When interstitial O in monoclinic HfO2 (space group P21/c) (charge +1, spin 1/2, about C1 symmetry) is calculated with DD-PBE0 on HSE06 geometries, the net spin on all the Hf atoms is -0.03 electrons and the net spin on all the O atoms is 1.02 electrons.

We ran PBEsol on HSE06 geometries on a vacancy of O in HfSiO4 (space group I41/amd) (charge -3, spin 1/2, about Cs symmetry) (remark: the state is in doubt) and found that its net spin on all the Hf atoms is 0.48 electrons, its net spin on all the O atoms is 0.29 electrons and its net spin on all the Si atoms is 0.22 electrons.

When a Zr vacancy in HfZrO$_4$ (space group Pc) (spin-1/2 center of approximate C1 symmetry in the -1 charge state, polar o-phase, Hf and Zr ordered on alternate (001) planes) is calculated with DD-PBE0 on HSE06 geometries (remark: the state is in doubt), the net spin on all the Hf atoms is 0.00 electrons, the net spin on all the O atoms is 0.99 electrons and the net spin on all the Zr atoms is 0.01 electrons.